DFT results

* Ge in Fd$\bar{3}$m, ordered alloy formed by replacing 1 out of every 16 Ge atoms with As, modeled as electrically neutral Ge$_{15}$As in a F$\bar{4}$3m cell: r2SCAN average lattice parameter a referred to the host unit cell 5.710 Å
* Ru in P6$_3$/mmc, ordered alloy formed by replacing 1 out of every 16 Ru atoms with Ga, modeled as electrically neutral Ru$_{15}$Ga in a P$\bar{6}$m2 cell: r2SCAN average lattice parameter a referred to the host unit cell 2.707 Å, average lattice parameter c referred to the host unit cell 4.270 Å
* Mo in Im$\bar{3}$m, ordered alloy formed by replacing 1 out of every 16 Mo atoms with Sn, Mo$_{15}$Sn (Pm-3m), neutral cell: RPBE average lattice parameter a referred to the host unit cell 3.194 Å